DFT results

Compound	Symmetry	Functional	Result	experimental value
MgTl$_{4}$I$_{6}$	Im$\bar{3}$m, #229	r2SCAN+rVV10	theoretical density 5.63 g cm⁻³; ΔE vs. competing phases 87 meV/atom; cohesive energy (E$_{coh}$) 2.59 eV atom⁻¹	-
AlBaGeH	P3m1, #156	PBE	theoretical density 4.56 g cm⁻³; ΔE vs. competing phases -82 meV/atom; cohesive energy (E$_{coh}$) 3.36 eV atom⁻¹	-
SrThO3	Pnma	r2SCAN	theoretical density 7.19 g cm⁻³; ΔE vs. competing phases 76 meV/atom; cohesive energy (E$_{coh}$) 6.88 eV atom⁻¹	density = 7.07 g/cm³ (orthorhombic perovskite, theoretical density)
phenacite (Be$_{2}$SiO$_{4}$)	-	r2SCAN	theoretical density 2.97 g cm⁻³; cohesive energy (E$_{coh}$) 6.39 eV atom⁻¹	density = 2.96 g/cm³ (phenacite, 298 K, X-ray diffraction)
Lu3Ga4Al5	P4/mmm	r2SCAN	theoretical density 7.24 g cm⁻³; ΔE vs. competing phases 1 meV/atom; cohesive energy (E$_{coh}$) 4.00 eV atom⁻¹; density of states at the Fermi level 0.30 per eV per atom	-
Mg$_{4}$Se$_{3}$	P$\bar{4}$3m, #215	r2SCAN	theoretical density 2.97 g cm⁻³; ΔE vs. competing phases 226 meV/atom; cohesive energy (E$_{coh}$) 3.10 eV atom⁻¹	-
TcVF$_{6}$	C2/m, #12	r2SCAN+U	theoretical density 3.79 g cm⁻³; ΔE vs. competing phases 187 meV/atom	-
FeScP	Pnma, #62	r2SCAN	theoretical density 5.05 g cm⁻³; cohesive energy (E$_{coh}$) 5.09 eV atom⁻¹; density of states at the Fermi level 0.193 per eV per atom	-
PdBa$_{2}$Te$_{2}$	Ibam, #72	PBE	theoretical density 5.88 g cm⁻³; cohesive energy (E$_{coh}$) 3.82 eV atom⁻¹	-
Cl$_{2}$O	I4$_{1}$/amd, #141	r2SCAN+D4	theoretical density 2.22 g cm⁻³; ΔE vs. competing phases 294 meV/atom	-
BaEuSiO4	Cm	PBE	theoretical density 5.64 g cm⁻³; cohesive energy (E$_{coh}$) 5.90 eV atom⁻¹; density of states at the Fermi level 0.05 per eV per atom	-
Al$_{2}$RaTe$_{4}$	Fddd, #70	r2SCAN+rVV10	theoretical density 5.09 g cm⁻³; ΔE vs. competing phases 17 meV/atom; cohesive energy (E$_{coh}$) 3.76 eV atom⁻¹	-